First-principles data

rVV10 predicts that AsCaClMg [R3̄m, rhombohedral] has an effective mass of electrons of 0.41 m_e.

HSE06 gives AlAs₃GaY [C222₁, orthorhombic] an effective mass of electrons of 0.38 m_e.

WC predicts that Cd4MgHgSe5Te [Cm] has an effective mass of electrons of 0.04 m_e.

r2SCAN+D4 predicts that ordered ZnS₀.₂Te₀.₈ [R3m, rhombohedral] has an effective mass of electrons of 0.17 m_e.